DFT results

r²SCAN+rVV10 run on TlBF4 (Pnma) finished: self-trapping energy of the hole polaron = 1.532 eV, hole polaron level depth (ε_pol − E_VBM) = 3.45 eV
r2SCAN run on CuBe2GaS4 (I-42m, tetragonal) (remark: no self-trapped carrier was found) finished: self-trapping energy of the hole polaron = 0.00 eV
r²SCAN+rVV10 run on rutile TiO2 (P42/mnm) (remark: no self-trapped carrier was found) finished: self-trapping energy of the hole polaron = 0.00 eV
r²SCAN+rVV10 run on Ca4Sb2S (I-42d, tetragonal) (remark: no self-trapped carrier was found) finished: self-trapping energy of the hole polaron = 0.00 eV
r2SCAN run on Mg2VN3 (Cmc2_1, orthorhombic) (remark: no self-trapped carrier was found) finished: self-trapping energy of the hole polaron = 0.00 eV
r2SCAN run on SiSe (silicon monoselenide) (I4_1/amd, tetragonal) (remark: no self-trapped carrier was found) finished: self-trapping energy of the hole polaron = 0.00 eV
r²SCAN+rVV10 run on ordered AlSb0.5P0.5 (P-4m2, tetragonal) (remark: no self-trapped carrier was found) finished: self-trapping energy of the hole polaron = 0.00 eV
r2SCAN run on cubic elpasolite cesium sodium yttrium fluoride finished: self-trapping energy of the hole polaron = 1.714 eV, hole polaron level depth (ε_pol − E_VBM) = 4.59 eV
r2SCAN run on Ag2GeTeS2 (Cc, monoclinic) finished: self-trapping energy of the hole polaron = 0.08 eV, hole polaron level depth (ε_pol − E_VBM) = 0.36 eV
r2SCAN run on Mg3ZnSe4 (Pmn21) (remark: no self-trapped carrier was found) finished: self-trapping energy of the hole polaron = 0.00 eV
r2SCAN run on Mg2GeSiN4 (Pc, monoclinic) finished: self-trapping energy of the hole polaron = 0.16 eV, hole polaron level depth (ε_pol − E_VBM) = 0.71 eV
r2SCAN run on 2H delafossite copper aluminum oxide (remark: no self-trapped carrier was found) finished: self-trapping energy of the hole polaron = 0.00 eV
r2SCAN run on BaGa2Te4 (I422, tetragonal) (remark: no self-trapped carrier was found) finished: self-trapping energy of the hole polaron = 0.00 eV
r2SCAN run on Sr2Sb2O5 (P2_1/m, monoclinic) (remark: no self-trapped carrier was found) finished: self-trapping energy of the hole polaron = 0.00 eV
r²SCAN+rVV10 run on C5H9ON (P2_1/c, monoclinic) finished: self-trapping energy of the hole polaron = 0.342 eV, hole polaron level depth (ε_pol − E_VBM) = 1.49 eV
r²SCAN+rVV10 run on ordered GaSe0.5S2.5 (P1, triclinic) (remark: no self-trapped carrier was found) finished: self-trapping energy of the hole polaron = 0.00 eV